Calculated properties

We ran DFT-r2SCAN on the Mg–Ga complex (Mg_Al–Ga_Al) in alpha-Al2O3 in R-3c, no. 167 (remark: some electrons of Ga_Al–Mg_Al(-3) may be the host's own; some electrons of Ga_Al(-2) may be the host's own) and found that its pair binding energy for Ga_Al[-2] + Mg_Al[-1] -> (Ga_Al–Mg_Al)[-3] (positive = bound) is -0.73 eV. When the (100) surface of columbite-type MgV2O6 in Pbcn (ending in O over V) is calculated with DFT-r2SCAN, the surface energy σ is 1.15 J m⁻². We ran DFT-r2SCAN on the (0001) surface of La3SnO6 in R-3 (ending in half a plane of Sn over 3 O) and found that its surface energy σ is 0.57 J m⁻². We ran DD-RSH-CAM on Nb substituting for Hf (Nb_Hf) in SnHfO4 in Cmmm, no. 65 (remark: further charges may be stable) and found that its ε(+1/0) − E_v is 3.95 eV, its E_c − ε(+1/0) is 1.46 eV, its ε(0/-1) − E_v is 5.16 eV and its E_c − ε(0/-1) is 0.25 eV. We ran DFT-r2SCAN on the (101) surface of tetragonal CaTiO3 in I4/mcm (ending in half a plane of CaO over O) and found that its calculated surface electronic gap is 2.74 eV. We ran r²SCAN+rVV10 on TiSe2 in P6_3mc, no. 186 and found that its E_exf is 20.1 meV/Å^2, its energy cost per atom of exfoliating a layer is 73 meV atom⁻¹, its monolayer DOS at E_F is 0.21 per eV per atom, its VB–CB overlap (monolayer) is 0.24 eV and its monolayer work function is 5.46 eV. When a neutral Ni monovacancy (V_Ni) in BiNiLa2 in Pnma, no. 62 (μ_Ni at the Ni-rich limit) is calculated with r²SCAN+rVV10, the defect formation energy (no ionic relaxation) is 1.06 eV and the change in total magnetic moment is 0.1 μ_B. We ran r²SCAN with HSE06 band edges on F on O's site in Y2OS2 in P21/c (in the growth that favours it most) (remark: further charges may be stable) and found that its defect formation energy at mid-gap is -0.45 eV. We ran DFT-HSE06 on ZnBrCl in Cmc2_1, no. 36 and found that its calculated band gap energy E_g of the free-standing monolayer is 5.40 eV. When the vacancy–Ti complex (V_Hf–Ti_Hf) in HfO2 in Pca2_1, no. 29 is calculated with DFT-r2SCAN (remark: the host may rearrange around Ti_Hf–v_Hf(-1); Ti_Hf–v_Hf can rearrange into a lower defect; the host may rearrange around v_Hf(-1); v_Hf can rearrange into a lower defect), the pair binding energy for Ti_Hf[0] + V_Hf[-1] -> (Ti_Hf–V_Hf)[-1] (positive = bound) is 0.43 eV. When an O monovacancy (V_O) in Nb3LiO8 in Cmcm, no. 63 (4c (0, 0.92, 0.25)) is calculated with DD-RSH-CAM (remark: further charges may be stable), the ε(+2/+1) − E_v is 4.89 eV, the E_c − ε(+2/+1) is 0.87 eV, the ε(+1/0) − E_v is 5.17 eV and the E_c − ε(+1/0) is 0.59 eV. When antisite N on the Ga sublattice (N_Ga) in ordered Ga0.25Al0.75N in Cm, no. 8 (defect formation energy minimized over growth conditions) is calculated with r²SCAN with HSE06 band edges, the ΔE_f(q = -4) with the Fermi energy at the VBM is 24.26 eV.